{"compound": "beryllium carbonate (BeCO3)", "space_group": "R3", "method": "hybrid DFT (HSE06)", "total magnetic moment per atom [Bohr magnetons per atom]": 0.0}
{"compound": "Lu4Ta2O11", "space_group": "P-1", "method": "DFT-PBE", "total magnetic moment per atom [Bohr magnetons per atom]": 0.0}
{"compound": "TaWNi2B2", "space_group": "P21/m", "method": "DFT (r2SCAN)", "total magnetic moment per atom [Bohr magnetons per atom]": 0.0}
{"compound": "Mn4Co2Ga2C", "space_group": "I4/mmm", "method": "DFT (r2SCAN)", "total magnetic moment per atom [Bohr magnetons per atom]": 1.6}
{"compound": "barium pentafluoroaluminate (BaAlF5)", "space_group": "P21", "method": "DFT (r2SCAN)", "total magnetic moment per atom [Bohr magnetons per atom]": 0.0}
{"compound": "K2TlRhF6", "space_group": "R3", "method": "DFT-PBEsol", "total magnetic moment per atom [Bohr magnetons per atom]": 0.0}
{"compound": "CsTaS3", "space_group": "P212121", "method": "r2SCAN+rVV10", "total magnetic moment per atom [Bohr magnetons per atom]": 0.0}
{"compound": "Y3Mg4Ga2", "space_group": "P-62m", "method": "DFT (r2SCAN)", "total magnetic moment per atom [Bohr magnetons per atom]": 0.0}
{"compound": "Ti2OsSi", "space_group": "F-43m", "method": "DFT-PBE", "total magnetic moment per atom [Bohr magnetons per atom]": 0.5}
{"compound": "Be24B4C11", "space_group": "Imm2", "method": "r2SCAN+rVV10", "total magnetic moment per atom [Bohr magnetons per atom]": 0.0}
{"compound": "BaSrPtH6", "space_group": "Aea2", "method": "DFT (r2SCAN)", "total magnetic moment per atom [Bohr magnetons per atom]": 0.0}
{"compound": "Cs2NaAgF6", "space_group": "Fm-3m", "method": "DFT (r2SCAN)", "total magnetic moment per atom [Bohr magnetons per atom]": 0.0}
{"compound": "Heusler Ru2TiSn", "space_group": "Fm-3m", "method": "r2SCANh", "total magnetic moment per atom [Bohr magnetons per atom]": 0.0}
{"compound": "germylrubidium (RbGeH3)", "space_group": "P21/m", "method": "r2SCAN+rVV10", "total magnetic moment per atom [Bohr magnetons per atom]": 0.0}
{"compound": "BiHgO2I", "space_group": "P21/m", "method": "hybrid DFT (HSE06)", "total magnetic moment per atom [Bohr magnetons per atom]": 0.0}
{"compound": "CrWCl6", "space_group": "R-3", "method": "r2SCAN+U", "total magnetic moment per atom [Bohr magnetons per atom]": 0.8}